Simulation summary

formula, symmetry, method, remark, energy relative to the fluorite phase [meV atom⁻¹]
monoclinic HfO2, P21/c, PW91, doubtful: it includes the strain energy of another functional's geometry, -89.58